Simulation summary

1. YI3, neutral iodine vacancy (VI) (2-fold site) in a sheet, simulation box of 32 atoms: DFT (LDA) ionisation energy 4.25 eV